crystal; case; method; remark; initial-state O 1s core-level shift (CLS) from the mean O binding energy in the defect-free film [eV]; initial-state O 1s core-level binding energy shift relative to the same atom in the defect-free structure [eV]
amorphous In-Ga-O with In:Ga = 2:1; "O atom (bonded to 2 In and 1 Ga; 2.47 Å from the defect) at an O vacancy with one H 4.4 Å away (charge +1; as H on metal; the missing O was bonded to 1 In and 2 Ga; the metals nearest to the vacant site are Ga at 2.1 Å, Ga at 2.5 Å, In at 2.7 Å, In at 3.1 Å and Ga at 3.2 Å)"; DFT (r2SCAN); "not checked against measurements; a learned potential made the glass; without the cell's charged background, about 0.2 eV higher per unit of positive charge; with the core hole its sign may differ"; -0.12; 0.19
amorphous Ga-Zn-O with Ga:Zn = 1:1; "O atom (bonded to 1 Ga and 3 Zn; 3.46 Å from the defect) at an O vacancy with one H 2.2 Å away (charge -1; as H on metal; the missing O was bonded to 1 Ga and 3 Zn; the metals nearest to the vacant site are Ga at 1.5 Å, Zn at 1.7 Å, Zn at 1.8 Å, Zn at 2.0 Å and Ga at 3.3 Å)"; DFT (r2SCAN); "not checked against measurements; a learned potential made the glass; metals trap two of the electrons; without the cell's charged background, about 0.2 eV higher per unit of positive charge; with the core hole its sign may differ"; 0.19; 0.04